Calculated properties

We ran r²SCAN + T-matrix and Boltzmann transport on a substitutional gold impurity at the carbon site (Au_C) in 4H-carborundum (4H polytype, hexagonal (h) C site, charge +3, no free-carrier scattering, 1e20 defects/cm³) (remark: this method missed its lab check on dopants that give free carriers; the defect's scattering is probably a little low) and found that its mean phonon scattering rate at 2 THz due solely to defect-induced IFC changes is 0.35 ns⁻¹, its mean phonon scattering rate at 3 THz due solely to defect-induced IFC changes is 2.2 ns⁻¹, its mean phonon scattering rate at 4 THz due solely to defect-induced IFC changes is 13 ns⁻¹, its mean phonon scattering rate at 6 THz due solely to defect-induced IFC changes is 170 ns⁻¹, its mean phonon scattering rate at 8 THz due solely to defect-induced IFC changes is 100 ns⁻¹ and its mean phonon scattering rate at 12 THz due solely to defect-induced IFC changes is 100 ns⁻¹.